First-principles data

## Na2Sb2SeS3 [Pm]
r2SCAN results
median energy of optical transitions: 3.883 eV
mixing enthalpy with respect to R-3m NaSbSe2 and R-3m NaSbS2: 2.413 meV per atom

## ordered In1.5Ga0.5S3 [P1]
r2SCAN results
median energy of optical transitions: 6.098 eV

## BaYAuTe3 [Cmcm]
r2SCAN results
median energy of optical transitions: 3.974 eV

## Tl2InWO3F3 [R3]
SCAN+rVV10 results
median energy of optical transitions: 6.312 eV

## galena (PbS)
r²SCAN+rVV10 results
median energy of optical transitions: 3.295 eV

## wurtzite BeSe [P63mc]
r2SCAN results
median energy of optical transitions: 7.110 eV

## Ba4Sr4CuAg3Sb4 [P-43m]
revPBE0 results
median energy of optical transitions: 1.881 eV

## KLiAg2I4 [I222]
HSE06 results
median energy of optical transitions: 7.378 eV